Calculations on the reaction O-SiH2Me* + O3 → O-SiH2(OOOMe)* (oxidant's insertion; following O-H* + SiH3Me → O-SiH2Me* + H2; the grafted Si is bonded to one O of the surface) on α-cristobalite SiO2(101) terminated by 4.9 non-geminal single silanol groups per nm² (surface cell area 1.63 nm²) with ωB97M-V//r2SCAN+rVV10 (remark: not checked against measurements) yield an E_ads before reaction (negative = bound) of -0.29 eV and a ΔE_rxn from the separated reactants to the product of -3.27 eV.